GGA-PBEsol predicts that RuMn2Al3 (P4/mmm) has a lowest q = 0 optical phonon frequency ν_opt (minus sign if imaginary) of 142.7 cm⁻¹.

MEAM (force field) gives V₅Pd (C2/m) ((001) biaxial strain, ε = -0.75%) (remark: doubtful: it relaxed to a cell whose proportions differ from the given one's by over 8%) a volume per atom of 14.0 Å3/atom.

GGA-PBEsol gives CdZnGeO₄ (P2/m) an onset energy of strong light absorption (abs. coeff. 10/μm) of 2.972 eV, a R(589 nm) of 17.81 %, a refractive index at 589 nm of 2.441, a k (589 nm) of 0.198, a refractive index at 193 nm of 2.248 and a k (193 nm) of 0.779.

GGA-PBEsol gives BaHg₂BiSb (P2₁/m) a computed band gap of 0.00 eV.

vdW-DF-cx gives TaCo₃ (I4/mmm) a DOS within ~0.2 eV of E_F of 1.251 states/eV per atom.

HSE06 hybrid DFT predicts that CaPbHgO₂Cl₂ (Cm) has a volume per atom of 21.1 Å3/atom.

DFT-LDA gives NaBaHgSb (F-43m) a formation enthalpy of -0.68 eV atom⁻¹.

GGA-PBEsol predicts that Ba₂Sc₂O₅ (P2₁/c) has a formation enthalpy of -3.10 eV atom⁻¹.